YScInN₃ in Imm2 by DFT-PBEsol → formation energy per atom -1.24 eV/atom